DFT results

According to r²SCAN+rVV10, calcium scandate (CaSc$_2$O$_4$) (No. 62) has a calculated density of 3.96 g cm⁻³, a signed distance to the hull of all other phases (positive above) of -24 meV/atom and a crystal binding energy relative to isolated atoms of 6.91 eV atom⁻¹. In the lab, it shows a density of 3.89 g/cm³.